We ran r²SCAN ΔSCF on a defect pair of F at the O position and Mg at the Ti position in rutile (titanium(IV) oxide) (charge -1, atom: Mg with 1 F at 2.01 Å and 5 O at 2.02 to 2.04 Å, part of the defect) (remark: such values missed their lab check, which had only other elements; the frozen core may make Mg's shifts 10 to 20% too large) and found that its ΔEB(Mg 2p) relative to Mg_Ti (q = -2) is 0.18 eV, its initial-state contribution to the Mg 2p core-level shift relative to substitutional Mg on the Ti site in charge state -2 is 0.10 eV and its final-state component of the Mg 2p CLS (vs. Mg_Ti with q = -2) is 0.08 eV.
We ran HSE06 ΔSCF on r²SCAN geometries on Mg on Ga's site next to N on O's site in β-Ga2O3 (C2/m) (charge 0, on the O site with 3 Ga at 1.84 to 1.94 Å and the Ga site with 6 O at 1.94 to 2.07 Å, atom: Mg with 5 O at 2.00 to 2.13 Å and 1 N at 2.12 Å, part of the defect) (remark: such values missed their lab check, which had only other elements; the frozen core may make Mg's shifts 10 to 20% too large) and found that its ΔEB(Mg 2p) relative to Mg_Ga (q = -1) is 0.24 eV.
When Mg on Ti's site next to a vacancy of O in tetragonal SrTiO3 (I4/mcm) (charge 0, on the O site with 2 Ti at 1.96 Å and 4 Sr at 2.76 Å, atom: Mg with 5 O at 1.93 to 2.00 Å, part of the defect) is calculated with HSE06 ΔSCF on r²SCAN geometries (remark: such values missed their lab check, which had only other elements; the frozen core may make Mg's shifts 10 to 20% too large), the ΔEB(Mg 2p) relative to Mg_Ti (q = -2) is 0.39 eV.